gas-phase protolytic ligand exchange between SnCl4 and CH3C(O)OH forming Sn(CH3C(O)O)Cl3 and HCl was studied in transition-state theory with Eckart tunneling on CCSD(T)//ωB97X-D3(BJ) (remark: the same calculation in ωB97M-V missed its lab check on rates; its basis overbinds saddles with such heavy atoms, so the barrier is probably too low), where its log10 of the rate constant in cm³ molecule⁻¹ s⁻¹ (100 °C, high-pressure limit) equals -20.1, its log10 of the rate constant in cm³ molecule⁻¹ s⁻¹ (200 °C, high-pressure limit) equals -18.9, its log10 of the rate constant in cm³ molecule⁻¹ s⁻¹ (300 °C, high-pressure limit) equals -18.1 and its log10 of the rate constant in cm³ molecule⁻¹ s⁻¹ (400 °C, high-pressure limit) equals -17.5. Within r²SCAN+rVV10, a shorted capacitor of polar (Pca21) ZrO2 (001) between Mo(110) electrodes (8 cation planes thick, bcc Mo strained to fit the film, abrupt single-domain model, polarization counted from cubic fluorite, with 1/2 O added and 1/2 H added for each outermost cation at its top interface, polarized toward the top interface, at the interface that the polarization points away from) (remark: not checked against measurements) is found to have an areal density of contacts from the film's O to the electrode's Mo of 18.8 per nm², a shortest length of contacts from the film's O to the electrode's Mo of 2.06 Å, a mean length of contacts from the film's O to the electrode's Mo of 2.18 Å, an areal density of contacts from the film's Zr to the electrode's Mo of 26.3 per nm², a shortest length of contacts from the film's Zr to the electrode's Mo of 2.93 Å and a mean length of contacts from the film's Zr to the electrode's Mo of 3.41 Å. Within HSE06-D3(BJ)//r²SCAN+rVV10, the ligand transfer F* + Al(C2H5)3 → C2H5* + AlF(C2H5)2, which hands C2H5 to a top Hf atom (originally bonded to 6 F) on HfF4(100) (1.52 nm² cell) (remark: r2SCAN+rVV10 missed its lab check on barriers; a higher saddle may lie on the way) is found to have an activation barrier (from the adsorbed state) of 0.24 eV, a transition-state energy (relative to the separated reactants) of -1.40 eV, a reverse barrier (from an intermediate) of 0.49 eV and an overall barrier (largest rise from any state to a later one, desorption included) of 1.97 eV. Lanthanum on the silicon site (La(Si)) in silicon carbodiimide nitride in Aea2 (with chemical potentials relative to the elements of -5.03 eV for La and -2.98 eV for Si) was studied in r²SCAN with HSE06 band edges (remark: the host itself is unstable; the chemical potentials are unsure; not converged with the cell's size; an unsure finite-size correction; not checked against measurements), where its formation energy with Fermi level at valence band top (charge +3) equals 3.14 eV. Within harmonic transition-state theory on RPBE//rev-vdW-DF2, the surface reaction HCOOH_ads → HCOO_ads + H_ads on Mo(110) with 4.5 × 10¹⁴ cm⁻² of preadsorbed N(CH3)2 (1.12 nm² cell) (remark: the barrier may be too high, as the path starts above the reactants' lowest state; the layer rearranges into a higher form than its reference, and a lower one may exist; any barrier to entering the layer is left out) is found to have a log10 of the reaction probability per collision from the gas (300 °C, if the layer doesn't block it) of -8.4. Within hybrid DFT (HSE06), an O vacancy next to 2 substitutional N on 2 neighboring O sites, near the interface of amorphous HfO2 on amorphous In2O3 (5.4 Å into the amorphous HfO2 from interface 1) (remark: one site in one model; involves a charge at which two N have bonded as N2 or its anion; the defect moves or rebonds away from this site) is found to have a net spin moment (charge state +6) of 0.00 μB. a 6-cation-layer (01-11) free-standing slab of La2O3 in the hexagonal P-3m1 phase (indexed on a 3.9 × 3.9 × 6.1 Å cell, 2×1 cell, with 2 × (O added as a peroxide) on each face per 55 Å² cell) was studied in r²SCAN+rVV10 (remark: not checked against measurements; the k-mesh can miss a band edge), where its electron affinity (from the bulk band edge, mean of both faces) equals 1.94 eV. A Cl atom (bonded to W; Cl-W 2.31 Å) of intact adsorbed WCl6 on bare (111)-oriented iridium surface (coverage 0.98 per nm²) was studied in r²SCAN ΔSCF on r²SCAN+rVV10 geometries (remark: not checked against measurements; at best metastable, as a reacted form is lower), where its core-level Cl 2p3/2 binding-energy shift (relative to Cl bonded to W in gaseous WCl6, after adding the adsorbate-free surface's work function) equals -2.28 eV, its initial-state part of the Cl 2p3/2 shift (relative to Cl bonded to W in gaseous WCl6, after adding the adsorbate-free surface's work function) equals -0.30 eV and its final-state (screening) part of the Cl 2p3/2 shift (relative to Cl bonded to W in gaseous WCl6, after adding the adsorbate-free surface's work function) equals -1.98 eV. Within r²SCAN-D4//ωB97X-D3(BJ), the reactant complex of the gas-phase ligand exchange MoCp(CO)2(NO) + Al(CH3)3 → Mo(CH3)(CO)2(NO) + Al(CH3)2Cp (singlet) (remark: not checked against measurements) is found to have an enthalpy at 298 K relative to the separated reactants of -45.0 kJ/mol. Within DFT (r2SCAN), an In atom (bonded to 5 O at 2.06 to 2.47 Å) in In-Ga-Zn oxide (amorphous, 4:1:1 metal atomic ratio) (defect-free, quenched sample 5) (remark: such values missed their lab check, which had only other elements; a learned potential made the glass) is found to have a quadrupole coupling C_Q of ¹¹⁵In of 271 MHz and a field-gradient asymmetry η of 0.27. Within HSE06 on r²SCAN+rVV10 geometries, an AbA–BcB–CaC–BcB–CaC–BcB-stacked 6-layer WSe2 slab (sites lettered from the bottom, anions in capitals) (remark: not checked against measurements) is found to have a share of the conduction band minimum on layer 5 from the bottom of 13 % and a share of the conduction band minimum on layer 6 from the bottom of 5 %. chlorine-doped Zn2SnO4 (P4122) (Cl on 1.56% of O sites, 7.7 × 10²⁰ Cl atoms per cm³) (periodic array of neutral dopants, site beside 3 Zn and 1 Sn, at the undoped r2SCAN lattice, no spin-orbit coupling) was studied in DFT (r2SCAN) (remark: not checked against measurements), where its Fermi level above the conduction band edge (undoped host with as many electrons in jellium) equals 0.969 eV. Vacancy-mediated niobium diffusion in nickel monoaluminide in Pm-3m (on Ni's site, paired with a vacancy of Ni) was studied in RPBE on r²SCAN geometries (remark: not checked against measurements), where its solute-vacancy binding energy (positive if they attract) equals 0.16 eV. The removal of one surface atom as H2O(g) on amorphous Si2N2O (1.7 NH2, 3.4 OH, 3.4 NH per nm²) with 0.8 HF per nm² adsorbed (1.18 nm² cell) was studied in rev-vdW-DF2//r²SCAN+rVV10 (remark: not checked against measurements; a rebuilt layer, which a real surface needn't reach; an upper bound; one patch of a glass that a learned potential made; the starting surface has a lower form), where its removal energy (at the easiest site found, with any ligands taken from the surface) equals 3.46 eV. The etch step (*Ge)Ge(OH)3 + H2O(g) → *GeH + Ge(OH)4(g) (H2O breaking the last Ge-Ge back bond; once the site has reacted with 2 H2O) on hydrogen-terminated germanium (110) with one Ge-H bond per top-layer atom (1.36 nm² cell) was studied in r²SCAN+rVV10 (remark: may include the relief of strain in an etched pit; other bonds change too), where its length of the new Ge-H bond in the product equals 1.54 Å. Within r²SCAN on r²SCAN+rVV10 geometries, a surface Ga atom (bonded to 3 O, and to N of the adsorbate; 0.1 Å below the adsorbate-free surface's top heavy atom) beside the adsorbed product of the step NH3 → NH2* + H* (NH3 dissociates at a bond to H) on bare β-Ga2O3(010) (coverage 0.73 per nm²) (remark: the surface is metastable, as it has a lower form; the product may have lower forms) is found to have a Bader charge of Ga (ground state) of 1.86 e and a Bader charge of Ga (with the core hole, counting its charge) of 2.24 e. Within DFT (r2SCAN), phosphorus on the nitrogen site paired with germanium on the gallium site (P(N)–Ge(Ga)) in α-gallium mononitride (charge +1, Cs symmetry, local vibrational mode: the 3rd highest of 3, in a phonon gap) (remark: its lab check passed, but had no case like this) is found to have a harmonic wavenumber of 466 cm-1. Within hybrid DFT (HSE06), a vacant oxygen site paired with lanthanum on the hafnium site (Va(O)–La(Hf)) in hafnium(IV) oxide in Pca2_1 (charge 0, spin 1/2, on the O site with 3 Hf at a mean 2.10 Å, about C1 symmetry, nucleus: La with 7 O at 2.30 to 2.82 Å, part of the defect, 3.68 Å from the atom with the most spin) (remark: hardly checked against measurements for such a metal; the electron may be partly the host's own; the isotropic part lacks core polarization) is found to have a principal ¹³⁹La hyperfine value (smallest in size) of 357 MHz, a principal ¹³⁹La hyperfine value (middle in size) of 360 MHz and a principal ¹³⁹La hyperfine value (largest in size) of 494 MHz. Within transition-state theory on PBEsol, the isolated Sn adatom on Ru(0001) at an A step (square microfacet) (remark: the same calculation in r2SCAN+rVV10 missed its lab check on barriers; only a scale, as the barrier is under 3 kT) is found to have a rate per path of hopping on the terrace (400 °C) of 1.4e+11 s⁻¹. The reaction Al* + 3 F* + HI(g) → Al vacancy + AlF2I(g) + HF(g) at a top Al atom (originally bonded to 5 F) on alpha-AlF3(11-20) (1.39 nm² cell) was studied in HSE06-D3(BJ)//r²SCAN+rVV10 (remark: r2SCAN+rVV10 missed its lab check on which materials etch), where its overall reaction energy per atom removed equals 4.12 eV. Within ωB97M-V//ωB97X-D3(BJ), an intermediate of the gas-phase ligand exchange Rh(acac)(cod) + BCl3 → Rh(cod)Cl + BCl2OC(CH3)(CHC(CH3)(O)) (singlet, with both the old and the new bonds; acac: acetylacetonate, cod: 1,5-cyclooctadiene) (remark: not checked against measurements) is found to have an enthalpy at 298 K relative to the separated reactants of -66.9 kJ/mol. Within DD-RSH-CAM, Ni on Sc's site in cubic Sc2O3 in Ia-3 (on the 8a site with 6 O neighbours at a mean 2.12 Å) (remark: this charge state isn't settled) is found to have a distance from the Ni atom to its nearest neighbour, O (charge +3) of 1.90 Å and a displacement of the Ni atom from the lattice site (charge +3) of 0.34 Å. Within hybrid DFT (HSE06), hydrogen at an interstitial site paired with calcium on the aluminum site (H(i)–Ca(Al)) in α-aluminum(III) oxide in R-3c (charge +1, spin 1/2, about C1 symmetry, nucleus: Al with 6 O at 1.79 to 2.24 Å, 2.24 Å from the atom with the most spin) is found to have a quadrupole coupling eQVzz/h of ²⁷Al of -7.72 MHz, a field-gradient asymmetry η of 0.74, a net spin on the atom (in its Voronoi cell) of -0.007 electrons, a net s spin on the atom (in its PAW sphere) of -0.002 electrons, a net p spin on the atom (in its PAW sphere) of -0.004 electrons and a net d spin on the atom (in its PAW sphere) of -0.001 electrons. Within r²SCAN on r²SCAN+rVV10 geometries, an O atom (in C4H13MoN2O; bonded to H and Mo; accepting 2 H bonds from O) of the adsorbed product of the step O-Mo(NMe2)3* + H2O → O-Mo(NMe2)2(OH)* + HNMe2 (earlier: Mo(NMe2)4 binds at O-H and loses NMe2 as HNMe2) on low-cristobalite SiO2 (101) facet terminated by single silanols at 4.9/nm² (coverage 0.61 per nm²) (remark: not fully relaxed in its magnetic state; the product may have lower forms) is found to have a Bader charge of O (ground state) of -1.26 e, a Bader charge of O (with the core hole, counting its charge) of -0.78 e and an adsorbate's gain of Bader electrons with the core hole (which overstates the charge transfer) of 0.17.